{"compound": "TiVRh", "space_group": "P2/c, #13", "system": "+3% biaxial strain in the (001) plane", "method": "PET-OMAD-S (machine-learned potential)", "V/N [Å^3/atom]": 14.4}
{"compound": "Ta2O5", "space_group": "C2/m, #12", "method": "HSE06 hybrid DFT", "unit-cell edge length a [angstrom]": 8.615, "b-axis length [angstrom]": 6.675, "unit-cell edge length c [angstrom]": 5.889, "crystal density [g/cm³]": 5.809, "average nearest-neighbor distance [angstrom]": 1.870, "conventional unit-cell parameter β [degrees]": 131.7, "observed": "Ta2O5 (phase not stated): density 8.2 g/cm³ (printed as specific gravity)"}
{"compound": "Y6ScInN8", "space_group": "P2/m, #10", "system": "+0.8% uniaxial strain along [100]", "method": "r2SCAN meta-GGA", "largest Sc–ligand distance in the first coordination shell [angstrom]": 2.371, "average strain perpendicular to the loading direction [%]": -0.173}
{"compound": "C6N6Se3", "space_group": "P2_1, #4", "system": "at 2 GPa", "method": "rVV10", "hole effective mass mh* harmonically averaged over directions [m0]": 1.393}
{"compound": "CoCu4Al7", "space_group": "Cmm2, #35", "system": "at 16 GPa", "method": "r2SCAN meta-GGA", "calculated band-gap energy [eV]": 0.00}
{"compound": "LiIn3", "space_group": "Pm-3m", "method": "DFT (PBEsol)", "bulk modulus K [GPa]": 42}
{"compound": "KHgO", "space_group": "C2/m", "method": "HSE06@PBE", "calculated min. direct gap [eV]": 1.973}
{"compound": "hexagonal-diamond Ge", "system": "+4.5% biaxial strain in the (11-20) plane, other dimensions held", "method": "r2SCAN meta-GGA", "average nearest-neighbor distance [angstrom]": 2.506, "distance from germanium to the closest atom in its first coordination shell [angstrom]": 2.506, "largest Ge–ligand distance in the first coordination shell [angstrom]": 2.571}
{"compound": "ReAu3Cu", "space_group": "C2/c, #15", "method": "DFT (PBEsol)", "average DOS within approximately ±0.2 eV of the Fermi level [states/eV per atom]": 0.821, "spin polarization near the Fermi level [%]": 1.86, "highest spin magnetic moment among all atomic sites [Bohr magnetons]": 0.996}
{"compound": "CuPdTi2", "space_group": "Pm, #6", "method": "vdW-DF-cx", "average DOS within approximately ±0.2 eV of the Fermi level [states/eV per atom]": 1.041, "average vF [10⁵ m/s]": 2.547}
{"compound": "KNa2Cl3", "space_group": "P-3m1", "method": "HSE06 hybrid DFT", "formation enthalpy [eV atom⁻¹]": -1.95}
{"compound": "Ta2WS2Se4", "space_group": "P3m1, #156", "method": "vdW-DF2", "V/N [Å^3/atom]": 23.9}